Calculated properties

trigonal Co3Ni5Ru2 (P3m1, trigonal), Ir_Co center (site 2 of 3), 16.7% Ir doping by DFT-PBEsol => lattice constant a 2.562 Å, lattice constant c 20.08 Å, mean distance from the doped site to its 12 nearest neighbours 2.586 Å, change in volume per atom 2.184 %
YAP (AlO3Y), Sn_Y center, substituted fraction x = 1/8 by DFT-HSE06 => substitution energy 7.7 eV
rhombohedral CuNi2Sn4 (R-3m, rhombohedral), (0001)-oriented surface, 8.6 Å thick film by DFT-HSE06 (remark: doubtful: it includes the strain energy of another functional's geometry) => surface energy 0.9 J/m²
monoclinic In2S3Te2 (C2/m, monoclinic) by PET-MAD-S 1.6+D3(BJ) (machine-learned potential) => volume 28 Å³ per atom
Ti3Sn (Pm-3m) by r2SCAN+rVV10 => density of states within about 0.4 eV of the Fermi level 1.331 states/eV per atom
hexagonal N3Ta2W (P-6m2, hexagonal), (11-20)-oriented surface, 8.7 Å thick film by DFT-PBEsol => calculated band gap 0.0 eV
Y2Cu2Te (P-6m2), Mn substituting for Cu (site 2 of 2), 12.5% Mn by DFT-HSE06 => density of states within about 0.4 eV of the Fermi level 0.480 states/eV per atom, spin polarisation near the Fermi level -13.11 %, largest spin moment on one atom 4.237 μB
triclinic GeO24Si5Zn12 (P1, triclinic) by DFT-r2SCAN => mean electron mass 0.37 electron masses
triclinic B2Cd3O6 (P-1, triclinic), V_B^0 center (site 1 of 2), calculated in a cell of 44 atoms by optPBE-vdW => net spin moment of the cell 1.001 μB, largest spin moment on one atom 0.355 μB
monoclinic Sb6SeTe8 (C2/m, monoclinic), nanosheet, number of layers: 2 by HSE06+D3 => ionization potential 5.0 eV
orthorhombic GaN8Sc5Y2 (C222, orthorhombic), N_i^0 center, calculated in a cell of 32 atoms by DFT-PBEsol (remark: doubtful: the result may have an error that comes from the set-up or the analysis) => largest spin moment on one atom 0.175 μB
orthorhombic Ca2In3 (Fdd2, orthorhombic), Zn_In center (site 1 of 2), substituted fraction x = 1/18 by DFT-HSE06 => density of states within about 0.4 eV of the Fermi level 0.394 states/eV per atom